Compound; Space group; Case; Method; Remark; Result
calcium tin telluride Ca4SnTe5; I4/mmm; at 300 K; r2SCAN+rVV10; -; "lattice thermal conductivity (a) 4.3 W/(m K); lattice thermal conductivity (b) 4.3 W/(m K); lattice thermal conductivity (c) 2.4 W/(m K)"
As1 Mn1 Se4; C2/m; at 300 K; r2SCAN+rVV10; "metallic, and in good metals electrons carry most of the heat; the lattice part leaves out scattering by electrons, so may be too high"; "lattice thermal conductivity 9.6 W/(m K); isotopically pure lattice thermal conductivity 9.8 W/(m K); lattice thermal conductivity in 100 nm grains 6.2 W/(m K); lattice thermal diffusivity 5.4 mm²/s; isochoric heat capacity 1.77 MJ/(m³ K); heat capacity weighted anharmonic linewidth percent of frequency 0.89"